Simulation summary

Within DD-PBE0 + transition-state theory with r2SCAN prefactors, hydrogen interstitial defect in a-Sn-Zn-O, Sn/Zn = 1/2 (independent structural model 6 with 154 atoms) (remark: a learned potential made the glass; the activation energy is too high, to judge by measurements on In-Ga-Zn oxides) is found to have a log D (base 10, D in cm²/s) for the +1 charge state at 100 °C of -17.1, a log D (base 10, D in cm²/s) for the +1 charge state at 200 °C of -13.6, a log D (base 10, D in cm²/s) for the +1 charge state at 300 °C of -11.4 and a log D (base 10, D in cm²/s) for the +1 charge state at 400 °C of -9.9. the gas-phase insertion pathway from Si(CH<sub>3</sub>)<sub>4</sub> + SiCl<sub>2</sub> to CH<sub>3</sub>Si(CH<sub>3</sub>)<sub>2</sub>SiCl<sub>2</sub>CH<sub>3</sub> was studied in ωB97M-V//ωB97X-D3(BJ) (remark: this method missed its lab check on activation energies), where its activation enthalpy at 298 K relative to the separated reactants on the singlet surface equals 110.3 kJ mol⁻¹. Within ωB97X-D3(BJ), the reaction CpRh(CO)2(g) + PH<sub>3</sub>(g) → Rh(PH<sub>2</sub>)(CO)<sub>2</sub>(g) + C5H6(g) is found to have a Rh–C interatomic distance for the bond that reacts in the first reactant of 2.23 Å, a Mayer bond order (MBO) of the reactive Rh–C bond in the first reactant of 1.68, a Hirshfeld partial charge on the Rh atom of the first reactant of 0.21 e, a r(H-P) for the reacting bond of reactant 2 of 1.42 Å and a Mayer bond order in reactant 2 of the H–P bond involved in the reaction of 0.98. Within HSE06 on r2SCAN geometries, an O atom (of a hydroxyl; neighbours Ga at 2.02 Å (which has 6 O), Zn at 2.11 Å (3 O), Zn at 2.12 Å (4 O); H at 0.983 Å; 0.98 Å from the defect) at interstitial H (charge -1; as a hydroxyl; nearest metals Zn at 2.2 Å, Zn at 2.3 Å, Ga at 2.4 Å, Ga at 2.5 Å and Zn at 2.6 Å) in amorphous Ga-Zn oxide (Ga:Zn = 1:1) (remark: such values missed their lab check; a learned potential made the glass; metals trap two of the electrons; includes a lasting rearrangement of the glass; the sign means little, as η is near 1) is found to have a ¹⁷O quadrupole coupling constant (C_Q) of 5.14 MHz and an asymmetry η<sub>Q</sub> of the quadrupole coupling tensor of 0.84.